DFT results

When an O atom (bonded to 1 Ga and 3 Zn; 3.05 Å from the defect) at an O vacancy holding two H (charge +2; as one H on metal and a hydroxyl; the missing O was bonded to 1 In, 1 Ga and 1 Zn; nearest metals Zn at 1.9 Å, In at 2.1 Å, Ga at 2.7 Å, Zn at 3.4 Å and Zn at 3.4 Å) in underdense amorphous InGaZnO4 of density 5.53 g/cm³ is calculated with HSE06 on r2SCAN geometries (remark: such values missed their lab check; a learned potential made the glass), the ¹⁷O quadrupolar coupling constant C_Q is -2.70 MHz.